Task: estimate the r2SCAN+rVV10 result for orthorhombic LiAu₂Bi in Cmcm, No. 63.
Answer: N(E_F) divided by the mean N(E) on the emptier side 1.04 and mean DOS on the emptier side of the Fermi level 0.32 per eV per atom